Compound, Space group, System, experiment, Theory, Remark, Result
GaIn5P6, "Pm, monoclinic", -, -, DFT-LDA, -, cell parameter a 7.049 Å; lattice constant b 4.065 Å; unit-cell parameter c 9.959 Å
tetragonal WPbO4 (001), -, 11.9 Å thick layer, "bulk WPbO4 (scheelite, I41/a): band gap = 3.9 eV", PBE0@PBE, -, calculated smallest valence-to-conduction band gap at the same k-point 5.027 eV
AgInTe2 (100), "P-42_1m, tetragonal", 14.7 Å thick layer, -, DFT (PBE), -, γ_surf -0.07 J/m2
Al6PAs5, "Pm, monoclinic", -, -, HSE06@PBE, -, calculated VBM–CBM gap 2.01 eV
SnSiO4, "Pmn2_1, orthorhombic", -, -, DFT (PBEsol), -, hole effective mass (harmonic mean over directions) 1.545 m_e
VSi2, "Fddd, orthorhombic", -, -, DFT-LDA, -, N(E) within ~0.2 eV of E_F 0.486 states/eV per atom
MoTiN, "I4_1md, tetragonal", -, -, DFT (PBEsol), -, N(E) within ~0.2 eV of E_F 0.811 states/eV per atom
monoclinic Ga2S3, Cc, "(010) surface, 6.6 Å film", -, DFT (PBE), -, γ_surf 0.35 J/m2
stishovite (SiO2), -, "(110) surface plane, 9.0 Å thick layer", SiO2 (amorphous): ionisation energy = 9.4 eV, PBE+D3, -, ionization energy 7.76 eV
SbAs7, "Pm, monoclinic", "P replacing As (site 7 of 7), 1 out of 28", -, DFT-LDA, -, N(E) within ~0.4 eV of E_F 0.165 states/eV per atom
TiZrHf2O8, "C222, orthorhombic", -, -, DFT-LDA, doubtful: it includes the strain energy of another functional's geometry, ΔE_f -3.80 eV atom⁻¹
SiGe, "P2/m, monoclinic", "Bi replacing Ge (next to 1 Ge and 3 Si), 1 out of 12", -, DFT (r2SCAN), doubtful: it includes the strain energy of another functional's geometry, substitution energy E_sub 1.77 eV
Al2PAs (11-20), "R3m, rhombohedral", 7.9 Å thick layer, -, DFT (PBE), -, γ_surf 0.77 J/m2
Sn2AuIrZr2, "R3m, rhombohedral", -, -, DFT (PBE), doubtful, hole effective mass (harmonic mean over directions) 0.514 m_e
tetragonal perovskite TiPbO3, -, "Ag replacing Pb, 25% Ag-doped", -, hybrid DFT (HSE06), -, calculated largest eigenvalue gap in the neighborhood of the Fermi level 3.041 eV; calculated HOMO-LUMO gap 0.000 eV
SrI2 (100), "Pnma, orthorhombic", 6.3 Å thick layer, -, PBE+D3, -, calculated VBM–CBM gap 3.99 eV
AlGaN2 (11-20), "R3m, rhombohedral", 4.7 Å thick layer, -, DFT (PBEsol), -, conduction band minimum below the vacuum level 4.02 eV
t-HfO2 (100), -, 9.0 Å thick layer, -, RPBE, -, ionization energy 4.88 eV
NbTaCN, "Pmm2, orthorhombic", "Ge replacing C (next to 2 Nb and 4 Ta), 1 out of 8", -, r2SCAN+SOC, -, N(E) within ~0.4 eV of E_F 0.518 states/eV per atom
MoW2S5Se, -, "neutral S-site vacancy (site 3 of 5) in a sheet, 27-atom supercell", -, DFT (r2SCAN), -, calculated largest eigenvalue gap in the neighborhood of the Fermi level 0.941 eV; calculated HOMO-LUMO gap 0.941 eV
RbCsF2 (11-20), "R-3m, rhombohedral", 8.4 Å thick layer, -, DFT (r2SCAN), -, calculated smallest valence-to-conduction band gap at the same k-point 5.119 eV
AuRbBr3, "C2/m, monoclinic", -, -, DFT (PBEsol), -, crystallographic density D_x 5.358 g/cm3; average nearest-neighbor distance 2.665 Å; cell parameter a 12.71 Å; lattice constant b 7.343 Å; unit-cell parameter c 7.966 Å; angle β between the conventional lattice vectors a and c 119.5 °
Al4InScN6, "Cm, monoclinic", "Pb replacing Al (site 2 of 2), 1 out of 12", -, revPBE, -, M_tot per cell 0.926 μ_B; largest on-site spin moment 0.138 μ_B
Al2NiRu (110), "P4/mmm, tetragonal", 4.2 Å thick layer, -, DFT (PBEsol), -, workfunction 4.84 eV
C15 Co2Nb, -, "Zr replacing Nb, 1 out of 8", -, optB88-vdW, doubtful: it includes the strain energy of another functional's geometry, substitution energy E_sub -0.50 eV
beta-Si3N4 (0001), "P6_3/m, hexagonal", 7.3 Å thick layer, Si3N4 (phase not stated): mean surface energy = 1.8 J/m² (clean powder), DFT (r2SCAN), doubtful: it includes the strain energy of another functional's geometry, γ_surf 3.04 J/m2
Al4GaSb5, "R3m, rhombohedral", -, -, MACE-MPA-0 (machine-learned potential), without LO-TO splitting, ω_max(Γ) 284 1/cm
K3RbNi2O4, Amm2, -, -, hybrid DFT (HSE06), -, calculated VBM–CBM gap 3.74 eV
tetragonal Pt2Si (100), -, 9.8 Å thick layer, -, DFT (PBE), doubtful, N(E) within ~0.2 eV of E_F 0.422 states/eV per atom
bixbyite La2O3, -, "Lu replacing La (site 2 of 2), 1 out of 16", -, DFT (r2SCAN), -, substitution energy E_sub -0.09 eV
Ti2SeS, "P-6m2, hexagonal", -, -, DFT (r2SCAN), -, average volume per atom 16.0 A^3/atom
Ti6CN5, P-1, -, -, DFT (r2SCAN), -, cell parameter a 3.003 Å; lattice constant b 5.203 Å; unit-cell parameter c 7.946 Å